DFT results

With LDA, we obtain for ordered YOI0.5Br0.5 in C2/m, #12 (remark: doubtful: it includes the strain energy of another functional's geometry) an excess enthalpy over a mechanical mixture of R-3m YOBr and R-3m YOI of -3.257 meV/atom.